compound	functional	carrier freeze-out temperature [K]
+0.53%-strained InP with Cd impurities at a density of 9×10¹⁴ cm⁻³	effective-mass theory with HSE06 parameters and dopant level, in ionisation statistics	74.3
Al-doped Si (4×10¹³ cm⁻³) under +0.3% strain	effective-mass theory with HSE06 parameters and dopant level, in ionisation statistics	57.4